DFT-LDA predicts that antipolar orthorhombic (Pbca) ZrO2 with La on 6.25% of the cation sites and compensating vacancies on 1.56% of the O sites (clamped to the polar phase's (001) plane at -1% biaxial strain, in its own lowest orientation, one quasi-random Zr30La2O63 cell) (remark: not checked against measurements) has a shortest axis of the pseudocubic unit cell of 4.991 Å, a second-longest pseudocubic lattice parameter of 5.102 Å and a pseudocubic long-axis length of 5.187 Å.

r2SCAN+rVV10 predicts that antipolar orthorhombic Pbca Hf0.25Zr0.75O2 with a barium cation fraction of 3.12% and a compensating oxygen-vacancy concentration of 1.56% of O sites (fully relaxed Zr24Hf7BaO63 supercell, one special quasi-random structure) (remark: not checked against measurements) has a shortest axis of the pseudocubic unit cell of 5.025 Å, a second-longest pseudocubic lattice parameter of 5.107 Å and a pseudocubic long-axis length of 5.273 Å.

r2SCAN+rVV10 gives antipolar orthorhombic (Pbca) HfO2 with Y on 12.5% of the cation sites and compensating vacancies on 3.12% of the O sites, with the dopants clustered on neighbouring sites (Hf28Y4O62 cell at its equilibrium lattice parameters) a shortest axis of the pseudocubic unit cell of 5.039 Å, a second-longest pseudocubic lattice parameter of 5.112 Å and a pseudocubic long-axis length of 5.231 Å.

DFT-LDA gives HfO2:La,V (3.12 and 3.12 cat%, respectively) in the monoclinic P21/c phase (fully relaxed Hf30LaVO64 supercell, one special quasi-random structure) (remark: not checked against measurements) a shortest axis of the pseudocubic unit cell of 5.057 Å, a second-longest pseudocubic lattice parameter of 5.152 Å and a pseudocubic long-axis length of 5.208 Å.

r2SCAN+rVV10 predicts that tetragonal (P42/nmc) HfO2 with La on 3.12% of the cation sites and H on 1.56% of the anion sites (stress-free, one quasi-random Hf31LaO63H cell) (remark: not checked against measurements) has a shortest axis of the pseudocubic unit cell of 5.069 Å, a second-longest pseudocubic lattice parameter of 5.072 Å and a pseudocubic long-axis length of 5.197 Å.

r2SCAN+rVV10 predicts that monoclinic (P21/c) HfO2 with Pr on 18.8% of the cation sites and compensating vacancies on 4.69% of the O sites (stress-free, one quasi-random Hf26Pr6O61 cell) (remark: not checked against measurements) has a shortest axis of the pseudocubic unit cell of 5.190 Å, a second-longest pseudocubic lattice parameter of 5.248 Å and a pseudocubic long-axis length of 5.326 Å.

GGA-PBEsol predicts that antipolar orthorhombic Pbca HfO2 with a strontium cation fraction of 6.25% and a compensating oxygen-vacancy concentration of 3.12% of O sites (0% biaxial strain relative to the polar phase's (111) plane, lowest-energy orientation for this phase, one Hf30Sr2O62 SQS cell) (remark: not checked against measurements) has a shortest axis of the pseudocubic unit cell of 5.023 Å, a second-longest pseudocubic lattice parameter of 5.118 Å and a pseudocubic long-axis length of 5.248 Å.

DFT-LDA predicts that HfO2 + 6.25 at.% Ba + 6.25 at.% W (cation basis), orthorhombic Pbca, antipolar (fully relaxed Hf28Ba2W2O64 supercell, one special quasi-random structure) (remark: not checked against measurements) has a shortest axis of the pseudocubic unit cell of 5.004 Å, a second-longest pseudocubic lattice parameter of 5.050 Å and a pseudocubic long-axis length of 5.197 Å.

r2SCAN+rVV10 predicts that HfO2 + 6.25 at.% Al + 6.25 at.% V (cation basis), orthorhombic Pbca, antipolar (fully relaxed Hf28Al2V2O64 supercell, one special quasi-random structure) (remark: not checked against measurements) has a shortest axis of the pseudocubic unit cell of 4.942 Å, a second-longest pseudocubic lattice parameter of 5.019 Å and a pseudocubic long-axis length of 5.174 Å.

r²SCAN gives tetragonal (P42/nmc) Hf0.75Zr0.25O2 with Ti on 3.12% of the cation sites (stress-free, one quasi-random Hf23Zr8TiO64 cell) (remark: not checked against measurements) a shortest axis of the pseudocubic unit cell of 5.062 Å, a second-longest pseudocubic lattice parameter of 5.063 Å and a pseudocubic long-axis length of 5.210 Å.

r²SCAN predicts that antipolar orthorhombic Pbca ZrO2 with a lutetium cation fraction of 6.25% and a compensating oxygen-vacancy concentration of 1.56% of O sites (0% biaxial strain relative to the polar phase's (001) plane, lowest-energy orientation for this phase, one Zr30Lu2O63 SQS cell) (remark: not checked against measurements) has a shortest axis of the pseudocubic unit cell of 5.064 Å, a second-longest pseudocubic lattice parameter of 5.082 Å and a pseudocubic long-axis length of 5.289 Å.

GGA-PBEsol predicts that HfO2:Sr,W (3.12 and 3.12 cat%, respectively) in the monoclinic P21/c phase (fully relaxed Hf30SrWO64 supercell, one special quasi-random structure) (remark: not checked against measurements) has a shortest axis of the pseudocubic unit cell of 5.111 Å, a second-longest pseudocubic lattice parameter of 5.189 Å and a pseudocubic long-axis length of 5.272 Å.

r2SCAN+rVV10 predicts that antipolar orthorhombic (Pbca) HfO2 with Ho on 12.5% of the cation sites and compensating vacancies on 3.12% of the O sites (stress-free, one quasi-random Hf28Ho4O62 cell) (remark: not checked against measurements) has a shortest axis of the pseudocubic unit cell of 5.040 Å, a second-longest pseudocubic lattice parameter of 5.108 Å and a pseudocubic long-axis length of 5.243 Å.

DFT-LDA gives antipolar orthorhombic Pbca Hf0.5Zr0.5O2 with a barium cation fraction of 6.25% and a compensating oxygen-vacancy concentration of 3.12% of O sites (0% biaxial strain relative to the polar phase's (111) plane, lowest-energy orientation for this phase, one Hf15Zr15Ba2O62 SQS cell) (remark: not checked against measurements) a shortest axis of the pseudocubic unit cell of 4.968 Å, a second-longest pseudocubic lattice parameter of 5.079 Å and a pseudocubic long-axis length of 5.243 Å.

DFT-LDA gives HfO2 + 3.12 at.% Ba + 3.12 at.% W (cation basis), orthorhombic Pbca, antipolar (fully relaxed Hf30BaWO64 supercell, one special quasi-random structure) (remark: not checked against measurements) a shortest axis of the pseudocubic unit cell of 4.970 Å, a second-longest pseudocubic lattice parameter of 5.021 Å and a pseudocubic long-axis length of 5.191 Å.

r²SCAN predicts that antipolar orthorhombic (Pbca) Hf0.5Zr0.5O2 with Ti on 12.5% of the cation sites (clamped to the polar phase's (001) plane at +2% biaxial strain, in its own lowest orientation, one quasi-random Hf14Zr14Ti4O64 cell) (remark: not checked against measurements) has a shortest axis of the pseudocubic unit cell of 4.901 Å, a second-longest pseudocubic lattice parameter of 5.109 Å and a pseudocubic long-axis length of 5.371 Å.